transition-state theory on optB88-vdW//r2SCAN+rVV10 predicts that MoF6 adsorbed on a full inhibitor layer of butanethiol (bound by BuSH → C4H9* + S* + ½ H2; 2.7 per nm²), less one molecule per cell, on W (110), bare (simulation cell cross-section 1.48 nm²) (remark: not checked against measurements; with estimated vibrations) has a molecular desorption activation energy from the local Arrhenius slope at 400 °C of 2.92 eV, a log10 k$_{des}$ (k$_{des}$ in s⁻¹) for desorption of the intact molecule at 250 °C of -11.6, a log10 k$_{des}$ (k$_{des}$ in s⁻¹) for desorption of the intact molecule at 400 °C of -5.3 and a log10 k$_{des}$ (k$_{des}$ in s⁻¹) for desorption of the intact molecule at 550 °C of -1.4. rev-vdW-DF2 predicts that solid Yb(C5H5)3 (molecular crystal, space group P212121, 4 formula units per primitive cell) has a volumetric mass density of 2.142 g/cm^3, a shortest of the three unit-cell edge lengths of 7.854 Å, a second-smallest lattice parameter, median(a, b, c) of 8.161 Å, a longest unit-cell edge of 17.818 Å and a lowest optical phonon frequency ω$_{opt}$(Γ) of 24 1/cm. DFT-PBEsol gives tetragonal Ru$_2$MgSc$_3$ (space group P4/mmm) (crystal structure from r2SCAN) an average Fermi velocity of 5.16 ×10⁵ m/s. DFT (LDA) gives layered hexagonal AlN alloyed with Zn and Hf (16.7% and 16.7% of the cation sublattice, respectively), flat layers imposed (zero stress, one Al$_{32}$Zn$_8$Hf$_8$N$_{48}$ special quasirandom structure (SQS)) (remark: not checked against measurements) an energy referenced to the wurtzite polymorph of 128.9 meV per formula unit.